First-principles data

Formula & Space group & Theory & Remark & Result \\
\hline
lanthanum platinum gold germanide (La$_2$Pt$_3$AuGe$_4$) & P$\bar{4}$m2 & r²SCAN & - & unscreened plasma energy of free electrons 4.75 eV; least unscreened plasma energy over polarisations 3.55 eV; lowest plasmon 13.11 eV; sunlight absorbed by an opaque piece 44 %; daylight through a 10 nm film 33 %; width of hyperbolic range 0.00 eV \\
ScTiRh$_4$Al$_2$ intermetallic & P4/mmm & r²SCAN & - & electrons per atom (filled shells, Sc 3d) 1.8; band centre from the Fermi level (filled shells, Sc 3d) -3.30 eV; electrons per atom (filled shells, Ti 3d) 2.7; band centre from the Fermi level (filled shells, Ti 3d) -3.18 eV; electrons per atom (filled shells, Rh 4d) 8.4; band centre from the Fermi level (filled shells, Rh 4d) -3.48 eV \\
VRu$_5$Ga$_4$ intermetallic & P4/mmm & r²SCAN & - & mean Bader basin volume (V) 8.9 Å³; mean Bader basin volume (Ru) 16.4 Å³; mean Bader basin volume (Ga) 10.9 Å³ \\
cobalt gold silicide (Co$_4$Au$_2$Si$_7$) & C2/m & r²SCAN & - & colour CIELAB (L*) 73; colour CIELAB (a*) 4; colour CIELAB (b*) 4; colour CIELAB (C*) 5 \\
HfNbCN & R3m & r²SCAN & - & resistivity times mean free path along worst axis 14.9 ×10⁻¹⁶ Ω m² \\
K4Cu3F10 & I4/mmm & r2SCAN+U & - & mean Bader charge (K) 0.89 e; mean Bader charge (Cu) 1.45 e; mean Bader charge (F) -0.79 e \\
Cu$_4$Au$_3$Zn$_2$ intermetallic & P$\bar{1}$ & r²SCAN & metallic, and in good metals electrons carry most of the heat & bulk over shear modulus 4.69; longitudinal sound speed 3.84 km/s; transverse sound speed 1.56 km/s; mean sound speed 1.77 km/s; Debye temperature 218 K; minimum lattice thermal conductivity 0.67 W/(m K) \\
C13H10BrNO & P-1 & HSE & - & theoretical least direct gap 4.01 eV; theoretical band gap with spin-orbit coupling 3.99 eV \\
SrCaCd2Pb2 & P3m1 & r²SCAN & - & states at the Fermi level per eV per atom of its element (Sr 4d) 0.11; states at the Fermi level per eV per atom of its element (Ca 3d) 0.077; states at the Fermi level per eV per atom of its element (Cd 4d) 0.003; states at the Fermi level per eV per atom of its element (Pb 6s) 0.009; states at the Fermi level per eV per atom of its element (Pb 6p) 0.090 \\
NpAm4O10 & I4/mmm & r²SCAN & - & states at Fermi level with spin-orbit coupling 0.75 per eV per atom \\
calcium nickel platinum germanide (Ca$_2$NiPt$_3$Ge$_4$) & P$\bar{4}$m2 & r²SCAN & - & unscreened plasma energy of free electrons 4.65 eV; least unscreened plasma energy over polarisations 2.20 eV; lowest plasmon 15.08 eV; plasmonic quality −ε1/ε2 at 633 nm 0.79; sunlight absorbed by an opaque piece 35 %; daylight through a 10 nm film 38 % \\
potassium strontium uranium oxide (K$_2$Sr$_2$UO$_6$) & C2/m & r2SCAN shifted to the HSE06 gap & - & onset of direct absorption at 1 per μm 4.86 eV; theoretical onset above band gap 0.60 eV; onset of direct absorption at 10 per μm 5.18 eV; direct absorption at 589 nm 0.00 per μm; efficiency of an ideal solar cell 0.5 μm thick by direct absorption 0.0 % \\
LaGaOSe2 & Pca21 & r²SCAN & - & hole mass (along a) 0.91 m_e; hole mass (along c) 0.99 m_e; hole mass (along b) 1.2 m_e \\
C$_{34}$H$_{18}$O$_2$ & C2 & r2SCAN with spin–orbit coupling & - & r2SCAN gap with the coupling 1.83 eV \\
niobium oxide (NbO) & Pm$\bar{3}$m & r²SCAN & - & mean Bader basin volume (Nb) 13.7 Å³; mean Bader basin volume (O) 11.4 Å³ \\
Rb2Ce2USe6 (rubidium cerium uranium selenide) & C2/m, no. 12 & r2SCAN+rVV10 & - & sizes of spin moments (with spin-orbit coupling, Ce) 1.00 μB; sizes of spin moments (with spin-orbit coupling, U) 1.86 μB; net spin moment (with spin-orbit coupling) 3.88 μB per formula unit \\
SrPtGeO6 & P-31c & r²SCAN & - & mean spins with what they induce (Pt) 2 μB \\
strontium nickel germanide (SrNi$_4$Ge$_2$) & I4/mcm & r²SCAN & - & states at the Fermi level per eV per atom of its element (Sr 4d) 0.29; states at the Fermi level per eV per atom of its element (Ni 3d) 0.66; states at the Fermi level per eV per atom of its element (Ge 4s) 0.048; states at the Fermi level per eV per atom of its element (Ge 4p) 0.38 \\
LiAgCl2 & P-4m2 & r²SCAN & - & nearest neighbours (Li–Cl) 2.37 Å; nearest neighbours (Ag–Cl) 2.59 Å \\
La$_2$Ni$_3$IrGa$_4$ intermetallic & P$\bar{4}$m2 & r²SCAN & - & permittivity at 633 nm (ε1) -2.8; permittivity at 633 nm (ε2) 21 \\
Ba2Co(BO3)2 & C2/m & r2SCAN+U & - & energy of formation -2.74 eV per atom \\
K4B10O15(OH)4 & C2/c & HSE & - & theoretical least direct gap 7.01 eV; theoretical band gap with spin-orbit coupling 7.01 eV \\
Co2NiPtN (cobalt nickel platinum nitride) & P4/mmm, no. 123 & r²SCAN & - & resistivity times mean free path along worst axis 14.5 ×10⁻¹⁶ Ω m²; spin polarisation of current 6 % \\
TaNb5W2 & I4/mmm & r²SCAN & - & states at the Fermi level per eV per atom of its element (Ta 5d) 1.01; states at the Fermi level per eV per atom of its element (Nb 4d) 0.92; states at the Fermi level per eV per atom of its element (W 5d) 0.87 \\